[r²SCAN] Pd3 V13 [Amm2, no. 38]: density of states at the Fermi energy = 0.82 per eV per atom
[r²SCAN] Bi1 Cu3 Se4 [Pmn21, no. 31]: density of states at the Fermi energy = 0.76 per eV per atom